Calculated properties

## HfZr3S12, sheet
GGA-PBEsol results
E_form: -1.30 eV atom⁻¹

## HfZrMo₂W₂ (Imm2)
optB88-vdW results
remark: doubtful: it includes the strain energy of another functional's geometry
E_form: -0.15 eV atom⁻¹